Within DFT (PBEsol), Rb2I2BrCl3 (R3m, #160) is found to have an effective mass of electrons of 0.96 m₀.
Within r2SCAN meta-GGA, In3GaSeS3 (Pm) is found to have an effective mass of electrons of 0.41 m₀.
ScBr2I (C2/m) was studied in rVV10, where its effective mass of electrons equals 1.14 m₀.
LaBr2I (R-3m) was studied in DFT-LDA (remark: doubtful), where its effective mass of electrons equals 3.54 m₀.
CaYPS (R3m) was studied in DFT (PBEsol), where its effective mass of electrons equals 0.27 m₀.
Fr2MoOCl5 (I4mm, #107) was studied in HISS, where its effective mass of electrons equals 2.17 m₀.
TlSbTeO6 (P312) was studied in LMBJ, where its effective mass of electrons equals 0.51 m₀.
CdMg4S4Se (I-4m2, #119) was studied in HSE06 hybrid DFT, where its effective mass of electrons equals 0.25 m₀.
Within r2SCAN meta-GGA, K3RbPd2O4 (Cm, #8) (remark: doubtful) is found to have an effective mass of electrons of 2.96 m₀.
Within optB88-vdW, InGa2Al3P6 (P3m1, #156) is found to have an effective mass of electrons of 0.14 m₀.
Within mTASK, Cu2Al2SSe3 (C2) is found to have an effective mass of electrons of 0.25 m₀.
ScCuTe2 (P-42_1m, #113) was studied in GAM, where its effective mass of electrons equals 1.73 m₀.